DFT results

* Ga<sub>2</sub>HgSn (Cm, No. 8), same cell size and shape as HgPb<sub>2</sub>Sn: GGA-PBEsol mean distance to the nearest neighbour 2.899 Å, mean distance from the Ga site to its 12 nearest neighbours 3.183 Å